Relaxed structures from a DFT study of these cases:
- N on O's site near the interface of amorphous Al2O3 on amorphous InGaZnO4
- N on O's site with added H near the interface of amorphous Al2O3 on amorphous InGaZnO4

They can include metastable forms and reference structures, such as a clean host or a free molecule. Learned potentials proposed many of the starting structures, and made any amorphous part.

A periodic cell (Al52Ga20HIn20NO157Zn20, charge +6), relaxed in r2SCAN:
271
Lattice="11 0 0 0 11 0 0 0 25.6374" pbc="T T T"
Ga 8.29 3.728 0.288
O 7.558 9.475 0.295
O 0.276 9.892 0.277
In 2.587 3.953 0.429
Zn 6.896 0.256 0.573
Zn 3.511 0.583 0.634
O 5.665 7.221 0.716
Ga 5.73 5.326 1.018
In 10.888 6.117 1.002
In 3.541 7.439 1.111
In 9.405 9.08 1.081
O 5.878 3.228 1.162
O 8.969 5.27 1.172
O 1.375 7.648 1.284
O 3.873 5.306 1.443
O 9.087 2.608 1.581
Zn 10.988 2.86 1.571
O 3.352 9.873 1.598
O 3.015 2.217 1.663
O 0.432 0.952 1.761
Zn 1.492 9.627 1.816
O 0.954 4.484 2.071
O 5.928 0.297 2.372
Ga 5.872 2.118 2.545
O 9.77 7.49 2.566
O 8.901 10.468 2.642
O 6.455 5.582 2.818
Zn 8.495 5.879 2.985
Ga 10.453 0.278 3.137
O 4.197 7.667 3.139
Zn 8.886 2.891 3.429
In 4.377 9.837 3.37
Ga 2.873 2.1 3.451
O 0.54 9.7 3.554
Zn 4.957 4.729 3.703
Ga 1.587 4.867 3.694
O 4.633 2.763 3.825
O 7.199 2.167 3.884
Ga 10.862 7.955 3.957
In 7.409 10.91 4.118
In 6.027 7.27 4.24
O 3.115 0.463 4.289
O 9.533 4.427 4.396
O 0.993 6.493 4.388
O 6.099 9.318 4.363
O 1.673 3.129 4.484
O 3.254 5.216 4.521
Zn 2.925 7.19 4.522
O 10.172 1.42 4.552
O 7.96 6.833 4.912
Zn 1.683 10.326 5.054
O 3.026 8.96 5.244
Ga 5.858 2.582 5.366
Zn 10.846 3.207 5.401
O 6.183 4.371 5.473
O 6.148 0.817 5.743
O 10.589 8.196 5.768
O 8.485 10.25 5.854
Zn 4.105 0.549 5.995
In 8.252 4.952 5.961
O 4.923 6.823 6.041
In 2.938 4.141 6.32
O 4.126 2.43 6.498
In 8.614 8.165 6.542
In 9.923 0.614 6.649
Zn 0.314 6.265 6.588
O 0.8 10.646 6.722
O 0.937 4.388 6.84
O 9.722 2.751 6.997
In 3.941 8.305 7.042
Zn 5.661 5.479 7.298
O 9.455 6.216 7.263
Ga 0.505 8.926 7.294
O 4.622 10.29 7.279
O 1.689 7.504 7.48
In 6.771 10.745 7.501
O 7.003 8.647 7.715
O 7.373 4.515 7.838
O 4.059 4.498 8.056
O 8.584 0.508 8.286
Ga 4.468 2.659 8.449
O 6.123 1.851 8.499
In 8.09 2.648 8.546
O 10.119 8.914 8.488
In 0.173 3.439 8.652
O 3.446 1.138 9.023
Zn 8.562 5.614 8.975
O 0.046 1.339 9.106
O 5.709 6.389 9.086
O 3.588 8.69 9.068
Ga 4.197 10.441 9.131
Zn 2.135 7.357 9.421
O 9.436 3.975 9.681
In 6.5 8.224 9.682
O 5.98 10.383 9.701
Zn 1.721 0.947 9.78
O 1.656 3.996 10
Ga 4.694 5.256 10.092
Ga 9.994 7.976 10.088
In 9.57 0.251 10.215
O 8.329 7.087 10.216
O 4.582 3.387 10.32
O 0.465 6.933 10.392
Zn 6.139 1.304 10.47
O 8.021 1.745 10.535
O 1.538 9.958 10.614
O 3.239 6.362 10.671
Ga 2.927 3.174 11.145
O 9.659 9.409 11.233
O 3.553 10.193 11.268
N 2.409 9.749 11.47
O 2.201 1.561 11.598
In 9.104 3.026 11.719
In 1.13 5.372 11.666
O 5.777 8.438 11.677
O 5.522 5.74 11.888
Ga 4.404 7.224 11.899
Zn 7.551 6.391 12.027
O 10.156 1.003 12.129
O 5.45 1.072 12.243
O 0.023 3.568 12.358
Zn 5.637 10.191 12.399
O 8.262 4.709 12.519
O 2.793 4.307 12.576
Ga 0.731 1.746 12.657
Ga 9.767 9.079 13.052
O 8.306 7.869 13.188
O 3.384 7.636 13.311
Zn 4.445 4.729 13.401
Ga 2.17 9.059 13.425
O 0.465 8.362 13.517
H 2.553 0.44 13.621
O 0.254 5.705 13.582
Ga 6.128 1.961 13.676
O 7.994 2.188 13.708
O 1.745 10.934 13.813
O 5.989 3.767 13.973
Al 7.787 4.154 14.119
Al 10.966 4.053 14.197
O 6.432 10.151 14.199
O 0.514 2.252 14.4
Ga 7.118 8.471 14.409
O 9.507 10.036 14.605
Al 0.475 6.996 14.711
In 9.425 1.142 14.919
O 9.363 3.857 15.005
O 7.444 5.705 15.038
O 3.103 9.269 15.079
O 4.153 5.741 15.19
Al 3.69 7.561 15.265
O 5.675 7.646 15.327
O 5.403 1.474 15.353
O 1.999 6.806 15.518
O 3.1 3.417 15.686
O 0.779 4.319 15.84
Al 5.809 5.769 15.845
O 10.13 7.321 15.807
Al 2.053 10.485 15.773
Al 6.236 10.976 15.779
Al 2.497 5.085 15.964
Al 1.374 2.569 16.064
Al 8.557 6.525 16.212
O 8.009 8.373 16.185
Al 9.818 9.104 16.202
O 7.892 0.339 16.305
O 2.286 1.098 16.267
O 0.497 9.779 16.301
Al 4.606 2.791 16.359
O 10.499 1.939 16.631
Al 9.626 3.537 16.81
O 5.707 4.186 16.751
O 5.485 9.803 16.84
Al 6.386 8.244 17.046
O 7.965 2.834 17.343
O 8.858 5.141 17.271
O 3.944 7.704 17.286
O 6.71 6.445 17.384
O 2.711 10.226 17.608
Al 7.18 4.363 17.72
O 2.489 5.279 17.744
Al 7.872 1.172 17.871
O 4.308 2.007 17.894
Al 4.143 9.356 17.89
O 1.541 2.672 18.012
Al 0.963 9.661 18.036
Al 2.642 1.167 18.134
Al 2.704 6.912 18.332
O 10.094 9.168 18.346
O 10.306 3.57 18.531
O 1.344 8.025 18.497
Al 1.176 4.367 18.643
O 6.437 0.545 18.657
Al 10.872 1.837 18.65
O 0.873 0.259 18.793
O 9.306 0.867 18.82
O 0.123 5.8 18.838
O 6.732 8.535 18.761
Al 9.458 5.11 19.215
Al 7.199 6.828 19.238
Al 10.699 7.481 19.222
O 8.947 6.912 19.272
O 7.421 4.834 19.394
Al 5.103 1.576 19.466
O 4.514 9.389 19.65
Al 9.44 10.313 19.628
O 3.336 0.952 19.847
Al 6.345 10.012 19.836
O 3.408 6.787 19.943
O 1.887 4.283 20.325
O 0.459 1.944 20.421
O 5.972 2.858 20.448
O 5.908 6.453 20.402
O 7.974 10.195 20.519
Al 0.956 0.222 20.696
Al 6.115 4.676 20.831
Al 4.795 7.815 20.777
O 2.079 9.804 20.839
O 5.543 0.412 20.892
O 9.742 4.798 20.933
Al 3.745 10.559 20.939
O 0.106 7.529 20.951
O 10.457 10.325 21.02
Al 2.924 5.523 21.08
Al 1.29 3.036 21.455
O 6.149 8.849 21.487
O 4.356 4.628 21.664
Al 6.588 1.709 21.812
Al 0.023 5.844 21.808
Al 1.655 8.206 21.761
O 3.57 8.222 22.056
O 8.262 2.373 22.242
O 1.777 6.305 22.166
Al 7.57 9.651 22.152
O 7.179 4.889 22.319
Al 8.871 4.223 22.382
O 0.95 0.494 22.512
O 2.662 2.488 22.511
O 0.37 3.977 22.596
Al 10.589 10.246 22.834
O 3.836 10.963 22.751
Al 4.125 3.393 22.91
O 6.979 0.137 23.03
O 9.046 9.104 22.987
O 5.598 2.431 23.124
O 9.771 5.975 23.104
Al 2.425 0.87 23.287
O 0.753 8.879 23.273
Al 6.575 5.795 23.715
O 5.009 6.461 23.719
Al 4.107 7.92 23.685
Al 5.319 10.847 23.721
Al 8.69 1.714 23.848
Al 9.251 7.495 23.756
O 9.985 0.523 24.201
O 9.309 3.548 24.225
O 7.566 7.2 24.233
Al 0.098 3.906 24.29
O 5.319 9.156 24.288
O 4.072 3.504 24.688
O 2.786 8.031 24.841
O 2.117 0.51 24.949
Al 5.714 2.656 24.996
Al 1.024 8.418 24.997
O 6.712 4.639 25.105
O 1.012 5.138 25.147
O 5.173 0.834 25.227
O 7.493 1.962 25.167
O 10.261 7.678 25.234
Al 6.518 8.243 25.227
O 0.599 2.567 25.334
Al 0.419 0.725 25.482

A periodic cell (Al52Ga20HIn20NO157Zn20, charge +4), relaxed in r2SCAN:
271
Lattice="11 0 0 0 11 0 0 0 25.6374" pbc="T T T"
Ga 8.275 3.738 0.31
O 7.547 9.491 0.295
O 0.268 9.917 0.253
In 2.554 3.957 0.443
Zn 6.865 0.265 0.599
Zn 3.488 0.621 0.662
O 5.675 7.226 0.733
Ga 5.683 5.313 1.036
In 10.894 6.143 1.023
In 3.534 7.472 1.111
In 9.405 9.1 1.072
O 5.828 3.22 1.167
O 8.967 5.285 1.173
O 1.366 7.693 1.184
O 3.828 5.345 1.394
O 9.051 2.636 1.62
Zn 10.958 2.876 1.599
O 3.349 9.905 1.616
O 0.381 0.963 1.749
O 2.968 2.237 1.71
Zn 1.483 9.642 1.802
O 0.947 4.486 2.091
O 5.909 0.316 2.391
O 9.768 7.51 2.529
Ga 5.859 2.146 2.583
O 8.896 10.451 2.67
O 6.428 5.54 2.817
Zn 8.506 5.882 2.978
O 4.189 7.69 3.136
Ga 10.459 0.262 3.157
In 4.348 9.86 3.416
Ga 2.841 2.152 3.511
Zn 8.918 2.842 3.503
O 0.578 9.717 3.547
Ga 1.578 4.933 3.72
O 7.19 2.167 3.909
O 4.615 2.781 3.857
Zn 4.975 4.755 3.879
Ga 10.845 7.965 3.953
O 1.136 6.666 4.096
In 6.074 7.281 4.121
In 7.388 10.928 4.141
O 3.076 0.499 4.319
O 6.088 9.316 4.395
O 1.631 3.193 4.541
O 9.581 4.388 4.455
O 10.15 1.402 4.56
O 3.232 5.234 4.619
Zn 2.969 7.232 4.631
O 8.003 6.834 4.846
Zn 1.725 10.254 5.089
O 3.202 9.014 5.321
Ga 5.822 2.575 5.421
Zn 10.869 3.232 5.536
O 6.204 4.35 5.479
O 6.08 0.807 5.744
O 10.489 8.312 5.69
O 8.394 10.275 5.905
In 8.303 5.023 5.961
O 5.051 6.752 5.951
Zn 4.007 0.604 6.06
In 2.859 4.222 6.449
O 4.068 2.482 6.543
In 9.942 0.489 6.646
In 8.594 8.181 6.587
O 0.824 10.583 6.74
In 4.567 8.457 6.934
O 9.909 2.556 7.111
O 0.902 4.362 7.1
Ga 0.47 8.825 7.213
Zn 5.685 5.386 7.298
O 9.354 6.263 7.392
O 4.578 10.468 7.413
O 1.638 7.48 7.577
O 6.801 8.636 7.583
In 6.766 10.833 7.571
O 7.434 4.383 7.745
Zn 0.257 6.078 7.9
O 4.08 4.507 8.117
O 8.639 0.472 8.341
O 10.015 8.851 8.373
O 6.138 1.88 8.484
Ga 4.425 2.617 8.508
In 8.152 2.592 8.535
In 0.244 3.114 8.82
O 4.199 8.493 9.017
Zn 8.345 5.57 9.052
O 5.94 6.167 9.128
O 3.45 1.125 9.195
Ga 4.291 10.405 9.328
Zn 2.346 7.658 9.381
O 0.178 1.113 9.459
O 9.448 3.938 9.651
In 6.381 8.193 9.658
O 6.158 10.428 9.713
O 1.742 3.85 10.004
O 0.273 6.618 9.989
Ga 9.954 7.926 10
Zn 1.828 0.399 10.121
Ga 4.664 5.245 10.107
O 8.256 7.144 10.203
In 9.517 0.229 10.357
O 4.624 3.356 10.351
O 1.89 9.37 10.406
Zn 6.134 1.378 10.48
O 8.033 1.759 10.565
O 3.131 6.335 10.572
Ga 2.98 3.012 11.172
O 9.81 9.346 11.206
O 3.758 10.293 11.247
N 2.901 9.186 11.422
In 1.218 5.337 11.516
O 2.172 1.478 11.739
In 9.019 3.144 11.701
O 5.818 8.412 11.729
O 5.366 5.851 11.847
Ga 4.206 7.417 11.783
Zn 7.355 6.5 11.993
O 5.457 1.174 12.242
O 10.954 3.577 12.287
Zn 5.518 10.245 12.349
O 10.022 0.961 12.376
O 2.796 4.238 12.531
O 8.149 4.816 12.472
Ga 0.637 1.779 12.628
Ga 9.804 9.034 13.036
O 8.31 7.871 13.184
Ga 2.239 9.069 13.277
Zn 4.385 4.884 13.352
O 3.337 7.456 13.377
H 2.388 0.445 13.458
O 0.405 5.7 13.495
O 0.508 8.356 13.461
Ga 6.066 2.075 13.67
O 7.936 2.309 13.72
O 1.667 10.885 13.797
O 5.925 3.876 13.979
Al 0 4.096 14.146
Al 7.751 4.22 14.086
O 6.388 10.167 14.148
Ga 7.072 8.49 14.343
O 0.578 2.349 14.357
Al 0.546 7.002 14.635
O 9.497 10.014 14.573
In 9.405 1.134 14.776
O 9.379 3.983 14.931
O 7.416 5.727 15.043
O 3.126 9.277 15.01
O 4.122 5.737 15.248
Al 3.663 7.555 15.23
O 5.377 1.509 15.336
O 5.67 7.651 15.314
O 1.977 6.822 15.593
O 3.064 3.425 15.711
O 10.157 7.316 15.699
Al 2.03 10.484 15.659
Al 6.212 10.997 15.718
Al 5.784 5.771 15.848
O 0.741 4.347 15.866
Al 1.363 2.577 16.028
Al 2.477 5.098 15.99
Al 8.604 6.529 16.115
Al 9.828 9.086 16.124
O 7.869 0.378 16.229
O 2.242 1.083 16.239
O 8.025 8.35 16.16
Al 4.587 2.813 16.348
O 0.497 9.761 16.269
O 10.471 1.956 16.544
Al 9.656 3.586 16.731
O 5.698 4.183 16.76
O 5.503 9.822 16.818
Al 6.397 8.245 17.012
O 8.868 5.19 17.245
O 7.987 2.877 17.29
O 3.944 7.721 17.282
O 6.657 6.442 17.403
O 2.711 10.234 17.586
Al 7.191 4.399 17.685
Al 7.879 1.205 17.794
O 2.486 5.276 17.771
O 4.289 2.002 17.873
Al 4.148 9.372 17.852
O 1.521 2.663 17.994
Al 0.969 9.663 17.993
Al 2.625 1.15 18.093
Al 2.701 6.928 18.311
O 10.101 9.166 18.348
O 10.303 3.585 18.489
O 1.343 8.037 18.5
O 6.456 0.586 18.633
Al 10.863 1.846 18.606
Al 1.156 4.369 18.628
O 6.742 8.556 18.735
O 0.86 0.256 18.773
O 9.3 0.875 18.767
O 0.114 5.814 18.844
Al 9.448 5.121 19.195
Al 7.192 6.842 19.207
Al 10.691 7.501 19.215
O 8.938 6.921 19.292
Al 5.098 1.591 19.437
O 7.429 4.832 19.377
O 4.518 9.406 19.624
Al 9.441 10.33 19.598
O 3.322 0.96 19.828
Al 6.351 10.036 19.795
O 3.404 6.796 19.931
O 1.866 4.286 20.322
O 0.442 1.95 20.399
O 5.954 2.873 20.443
O 5.91 6.464 20.385
O 7.973 10.221 20.499
Al 0.954 0.231 20.671
Al 4.793 7.829 20.748
Al 6.118 4.691 20.814
O 2.081 9.814 20.837
O 5.538 0.427 20.865
O 9.74 4.795 20.917
O 0.102 7.546 20.947
Al 3.746 10.574 20.916
O 10.448 10.344 21.005
Al 2.915 5.528 21.058
Al 1.266 3.037 21.446
O 6.147 8.861 21.465
O 4.347 4.643 21.659
Al 6.571 1.724 21.801
Al 0.013 5.857 21.783
Al 1.655 8.216 21.751
O 3.575 8.222 22.041
Al 7.562 9.669 22.127
O 8.247 2.387 22.24
O 1.768 6.306 22.152
O 7.173 4.9 22.316
Al 8.869 4.235 22.372
O 0.95 0.506 22.496
O 2.652 2.499 22.497
O 0.344 3.967 22.598
O 3.836 10.974 22.74
Al 10.586 10.26 22.818
Al 4.11 3.408 22.907
O 6.964 0.152 23.013
O 9.034 9.117 22.971
O 5.585 2.445 23.123
O 9.761 5.988 23.081
Al 2.422 0.881 23.278
O 0.75 8.89 23.263
Al 6.574 5.793 23.725
O 5.012 6.465 23.726
Al 9.245 7.508 23.745
Al 4.119 7.929 23.668
Al 5.313 10.853 23.721
Al 8.672 1.732 23.849
O 9.975 0.545 24.183
O 9.285 3.565 24.231
O 7.565 7.2 24.236
Al 0.075 3.922 24.296
O 5.335 9.159 24.275
O 4.042 3.499 24.688
O 2.806 8.072 24.816
O 2.111 0.553 24.947
Al 5.693 2.66 25.003
Al 1.028 8.424 24.994
O 6.691 4.636 25.119
O 0.988 5.154 25.148
O 5.154 0.837 25.229
O 7.477 1.968 25.174
O 10.246 7.693 25.218
Al 6.519 8.244 25.232
O 0.569 2.589 25.347
Al 0.404 0.747 25.482

A periodic cell (Al52Ga20HIn20NO157Zn20, charge +5, net moment 1 μB), relaxed in r2SCAN:
271
Lattice="11 0 0 0 11 0 0 0 25.6374" pbc="T T T"
Ga 8.288 3.726 0.295
O 7.563 9.468 0.303
O 0.275 9.896 0.283
In 2.576 3.945 0.43
Zn 6.886 0.246 0.579
Zn 3.5 0.581 0.646
O 5.677 7.218 0.734
Ga 5.708 5.309 1.023
In 10.898 6.119 1.004
In 3.541 7.448 1.113
In 9.411 9.07 1.096
O 5.855 3.206 1.164
O 8.976 5.273 1.161
O 1.374 7.66 1.232
O 3.853 5.318 1.409
O 9.076 2.614 1.593
Zn 10.981 2.859 1.593
O 3.345 9.876 1.617
O 2.997 2.214 1.675
O 0.417 0.947 1.774
Zn 1.483 9.614 1.834
O 0.96 4.482 2.075
O 5.923 0.276 2.378
Ga 5.866 2.101 2.554
O 9.792 7.48 2.569
O 8.914 10.442 2.672
O 6.461 5.539 2.806
Zn 8.533 5.848 2.987
O 4.188 7.666 3.143
Ga 10.469 0.254 3.167
In 4.364 9.833 3.401
Ga 2.854 2.106 3.468
Zn 8.894 2.845 3.457
O 0.563 9.684 3.59
Ga 1.624 4.904 3.685
O 4.628 2.737 3.834
Zn 5.002 4.705 3.79
O 7.194 2.134 3.891
Ga 10.864 7.932 3.992
In 6.065 7.256 4.141
In 7.405 10.892 4.137
O 3.083 0.463 4.299
O 1.093 6.562 4.292
O 9.529 4.417 4.393
O 6.096 9.296 4.391
O 1.662 3.157 4.492
O 3.28 5.204 4.548
O 10.159 1.424 4.551
Zn 2.99 7.198 4.633
O 7.981 6.839 4.881
Zn 1.728 10.243 5.109
O 3.177 8.987 5.319
Ga 5.844 2.546 5.386
Zn 10.856 3.23 5.423
O 6.197 4.328 5.461
O 6.117 0.783 5.747
O 10.567 8.156 5.793
In 8.255 4.976 5.945
O 8.477 10.247 5.874
Zn 4.036 0.574 6.017
O 5.003 6.751 5.969
In 2.911 4.165 6.355
O 4.104 2.447 6.511
In 8.57 8.188 6.574
In 9.917 0.602 6.651
O 0.785 10.64 6.728
O 0.915 4.414 6.885
Zn 0.27 6.278 6.888
O 9.785 2.716 7.024
In 4.442 8.412 6.988
Zn 5.663 5.407 7.298
O 9.363 6.246 7.312
Ga 0.457 8.937 7.324
O 4.567 10.44 7.388
O 1.624 7.551 7.583
O 6.788 8.646 7.609
In 6.733 10.821 7.58
O 7.389 4.451 7.782
O 4.056 4.492 8.076
O 8.589 0.514 8.301
O 9.996 8.897 8.444
O 6.124 1.874 8.499
Ga 4.435 2.631 8.476
In 8.112 2.643 8.549
In 0.184 3.384 8.707
Zn 8.428 5.617 9.011
O 4.02 8.524 9.047
O 3.436 1.143 9.114
O 5.874 6.233 9.124
O 0.055 1.311 9.209
Ga 4.201 10.412 9.282
Zn 2.23 7.526 9.449
O 9.42 3.998 9.674
In 6.366 8.211 9.669
O 6.052 10.414 9.735
Zn 1.711 0.738 9.874
O 1.679 3.978 9.996
Ga 4.697 5.237 10.112
Ga 9.987 7.97 10.073
O 8.288 7.144 10.205
In 9.544 0.264 10.271
O 4.584 3.367 10.336
O 0.461 6.925 10.35
O 1.709 9.732 10.327
Zn 6.127 1.35 10.493
O 8.017 1.772 10.546
O 3.246 6.373 10.655
Ga 2.918 3.111 11.136
O 9.721 9.416 11.229
O 3.675 10.192 11.233
N 2.52 9.538 11.368
O 2.168 1.526 11.634
In 1.168 5.394 11.623
In 9.082 3.081 11.714
O 5.806 8.398 11.734
O 5.492 5.728 11.903
Ga 4.385 7.225 11.916
Zn 7.511 6.442 12.003
O 10.087 1.017 12.221
O 5.441 1.112 12.255
O 0.004 3.591 12.336
Zn 5.52 10.201 12.379
O 8.224 4.753 12.509
Ga 0.691 1.766 12.649
O 2.786 4.277 12.551
Ga 9.781 9.079 13.045
O 8.321 7.874 13.196
O 3.344 7.584 13.324
Ga 2.181 9.086 13.304
Zn 4.415 4.728 13.397
H 2.481 0.449 13.523
O 0.476 8.378 13.504
O 0.32 5.716 13.569
Ga 6.111 1.99 13.682
O 7.973 2.237 13.721
O 1.704 10.93 13.792
O 5.966 3.793 13.999
Al 7.772 4.178 14.111
Al 10.979 4.081 14.181
O 6.398 10.162 14.173
O 0.528 2.295 14.389
Ga 7.092 8.487 14.369
O 9.498 10.045 14.592
Al 0.501 7.021 14.69
In 9.421 1.151 14.868
O 9.369 3.911 14.981
O 7.428 5.715 15.041
O 3.102 9.285 15.019
O 4.133 5.747 15.196
Al 3.666 7.574 15.236
O 5.666 7.653 15.313
O 5.391 1.486 15.356
O 1.988 6.823 15.558
O 3.087 3.427 15.691
Al 2.037 10.492 15.703
Al 5.791 5.778 15.838
O 10.136 7.331 15.772
Al 6.225 10.983 15.754
O 0.764 4.332 15.858
Al 2.486 5.098 15.973
Al 1.368 2.577 16.051
Al 8.569 6.536 16.172
O 8.006 8.373 16.167
Al 9.812 9.11 16.169
O 7.881 0.356 16.276
O 2.264 1.096 16.25
O 0.492 9.782 16.28
Al 4.599 2.804 16.354
O 10.486 1.95 16.605
Al 9.637 3.563 16.782
O 5.694 4.197 16.757
O 5.488 9.813 16.833
Al 6.385 8.248 17.028
O 7.97 2.858 17.321
O 8.862 5.169 17.261
O 3.942 7.716 17.28
O 6.689 6.45 17.387
O 2.708 10.232 17.588
Al 7.181 4.387 17.701
Al 7.872 1.191 17.839
O 2.489 5.28 17.755
O 4.298 2.01 17.885
Al 4.14 9.366 17.873
O 1.533 2.67 18.005
Al 0.965 9.666 18.006
Al 2.634 1.159 18.112
Al 2.701 6.922 18.319
O 10.094 9.172 18.341
O 10.305 3.581 18.516
O 1.342 8.036 18.495
O 6.443 0.565 18.648
Al 10.867 1.843 18.63
Al 1.167 4.37 18.636
O 6.733 8.546 18.748
O 0.866 0.257 18.784
O 9.3 0.875 18.801
O 0.12 5.811 18.841
Al 9.453 5.12 19.206
Al 7.195 6.838 19.223
Al 10.696 7.494 19.218
O 8.943 6.921 19.283
O 7.423 4.838 19.385
Al 5.099 1.585 19.453
O 4.513 9.397 19.638
Al 9.44 10.323 19.614
O 3.329 0.954 19.835
Al 6.346 10.023 19.817
O 3.404 6.791 19.936
O 1.877 4.283 20.324
O 0.452 1.945 20.41
O 5.965 2.865 20.446
O 5.909 6.459 20.395
O 7.973 10.204 20.508
Al 0.954 0.223 20.684
Al 6.118 4.683 20.823
Al 4.792 7.821 20.762
O 2.082 9.807 20.843
O 5.539 0.418 20.88
O 9.74 4.799 20.925
O 0.107 7.538 20.949
Al 3.745 10.568 20.928
O 10.452 10.33 21.013
Al 2.921 5.524 21.069
Al 1.28 3.033 21.45
O 6.146 8.854 21.476
O 4.353 4.633 21.662
Al 6.583 1.713 21.805
Al 0.018 5.85 21.797
Al 1.657 8.208 21.761
O 3.574 8.213 22.052
Al 7.568 9.654 22.139
O 8.259 2.372 22.24
O 1.772 6.301 22.16
O 7.18 4.889 22.318
Al 8.875 4.222 22.377
O 0.949 0.497 22.504
O 2.658 2.489 22.505
O 0.352 3.962 22.596
O 3.836 10.963 22.747
Al 10.589 10.247 22.828
Al 4.121 3.395 22.906
O 6.975 0.138 23.021
O 9.041 9.104 22.978
O 5.594 2.431 23.122
O 9.769 5.978 23.095
Al 2.422 0.869 23.284
O 0.754 8.882 23.275
Al 6.579 5.786 23.722
O 5.014 6.455 23.732
Al 4.117 7.917 23.68
Al 5.319 10.841 23.718
Al 8.683 1.711 23.847
Al 9.25 7.497 23.755
O 9.983 0.523 24.196
O 9.299 3.546 24.227
O 7.569 7.192 24.237
Al 0.089 3.898 24.294
O 5.334 9.149 24.284
O 4.062 3.492 24.685
O 2.801 8.049 24.832
O 2.113 0.519 24.948
Al 5.706 2.646 24.999
Al 1.031 8.418 25.004
O 6.704 4.627 25.113
O 1.006 5.132 25.14
O 5.166 0.823 25.227
O 7.487 1.953 25.169
O 10.256 7.681 25.231
Al 6.524 8.234 25.235
O 0.583 2.565 25.347
Al 0.413 0.723 25.492
